First-principles data

α-quartz SiO2 in P3221, no. 154, H–B complex (H_i–B_Si), most favourable atomic arrangement for each defect charge / DD-r²SCAN (remark: the supercell may bias an open shell's anisotropy; not checked against measurements) / lowest principal value of the force dipole tensor at defect charge q = +1, Fermi level at the top of the valence band (positive when it dilates the crystal) -4.2 eV / intermediate principal value of the force dipole tensor (elastic dipole, positive for dilation of the crystal) in the +1 charge state, E_F at the valence band top -3.8 eV / elastic dipole tensor, max. principal value (q = +1, E_F at VBM, > 0 for expansion) -1.7 eV
amorphous In-Zn-O with In:Zn = 1:1, O atom (bonded to 3 In and 1 Zn; to 2 In and 1 Zn without the defect; 2.98 Å from the defect) at interstitial H (charge -1; as a hydroxyl; nearest metals In at 2.7 Å, In at 2.7 Å, In at 2.9 Å, In at 3.1 Å and Zn at 3.1 Å) / r²SCAN (remark: such values missed their lab check; a learned potential made the glass; it may ionize in a larger cell; metals trap two of the electrons, and in HSE06 such forms are almost never as stable as charge +1; includes a lasting rearrangement of the glass) / ¹⁷O NMR quadrupolar coupling parameter C_Q 3.73 MHz / η_Q 0.31